Computed values

At the PBEsol level, a thin (100)-oriented layer of PdPb2 (~14 Å thick, outermost Pb replaced by Sn) shows a mean distance to the nearest neighbour of 2.811 Å, a height between the outermost atoms of 12.28 Å and a distance from a replaced site to the nearest atom of the rest of the film of 2.676 Å.